Computed values

| crystal | symmetry | functional | shear modulus μ [GPa] | elastic modulus [GPa] |
|---|---|---|---|---|
| TbCuZn | Imm2 | DFT-PBE | 16 | 44 |
| RbCd$_{4}$As$_{3}$ | P4/mmm | r2SCAN+rVV10 | 15.4 | 39.9 |
| TaCoGe | Pnma | DFT-r2SCAN | 116 | 298 |
| gamma-lithium aluminium oxide | - | DFT-r2SCAN | 54.7 | 139 |